First-principles data

We ran r2SCAN+U+rVV10 on CoThCl6 (C2/c) (remark: the magnetic order is undecided) and found that its net magnetization is 0.38 μ_B/atom.
We ran DFT-HSE06 on MgReN3 (No. 15) and found that its calculated E_gap is 2.52 eV.
We ran PBEsol+DMFT at 600 K with U = 3 eV, paramagnetic on SrVN2 (No. 129) (u: 3.0, double counting: following, bands: pbesol, kelvin: 600) and found that its charge gap of the paramagnetic DMFT solution is 0.0 eV, its DMFT quasiparticle mass enhancement m*/m_b is 2.56, its linear specific-heat coefficient γ (DMFT, per f.u.) is 20.4 mJ/(mol K²), its largest dynamically screened local magnetic moment along a single axis in the paramagnetic phase (DMFT) is 0.74 Bohr magnetons and its max. local √⟨m_z²⟩ (DMFT) is 1.70 Bohr magnetons.
When BaIn2Bi2 (No. 166) is calculated with r2SCAN+rVV10, the crystallographic density D_x is 6.97 g/cm3, the E_hull (compound itself excluded from the hull) is 11 meV atom⁻¹, the atomisation energy per atom is 3.05 eV atom⁻¹ and the DOS at E_F is 0.01 per eV per atom.
When the (111) surface plane of cubic tetranickel nitride is calculated with DFT-r2SCAN, the surface energy γ is 1.86 J/m^2.
We ran DFT-r2SCAN on Fe5Si3 (No. 123) and found that its crystallographic density D_x is 6.89 g/cm3, its E_hull (compound itself excluded from the hull) is 88 meV atom⁻¹, its atomisation energy per atom is 4.82 eV atom⁻¹ and its DOS at E_F is 0.44 per eV per atom. In the lab, Fe5Si3 (P63/mcm) shows a density of 6.474 g/cm³ (X-ray).
We ran r2SCAN+U+V (U and V by linear response) on FeSiN2 (Pna21) (element: Fe) and found that its maximum local magnetic moment (r2SCAN+U+V) is 3.35 Bohr magnetons.
When NbS3-HP (P21/m) is calculated with r2SCAN+rVV10, the rigidity modulus is 31 GPa and the modulus of elasticity in tension is 75 GPa.
When Cs2Ag(BF4)F2 (P4/nbm) is calculated with HSEsol, the volume is 18.8 Å³ per atom.
When Ti2Ta4VCr11 (P-3m1) is calculated with DFT-r2SCAN, the formation energy is 0.02 eV atom⁻¹.
When CuFeRh2O5 (No. 63) is calculated with r2SCAN+U (remark: the magnetic order is undecided), the maximum atomic magnetic moment μ_max is 3.41 Bohr magnetons, the μ_0M is 0.41 T, the abs((N_↑ − N_↓)/(N_↑ + N_↓)) at E_F is 16 % and the energy change from FM to the most stable non-FM ordering is -17 meV per magnetic atom.
We ran r2SCAN+rVV10 on In2CrTe6 (No. 2) and found that its calculated direct band gap is 0.45 eV.